Simulation summary

## HfWN2(11-20) surface (P-6m2), 7.3 Å film
vdW-DF-cx results
remark: doubtful: it includes the strain energy of another functional's geometry
surface energy per unit area: 2.99 J m⁻²

## Cd (Cmcm)
DFT-PBEsol results
DOS within ~0.4 eV of E_F: 0.261 states/eV per atom
isotropically averaged Drude plasma energy: 7.990 eV
mean ρ_0 × λ over crystal directions: 12.02 10⁻¹⁶ Ω m²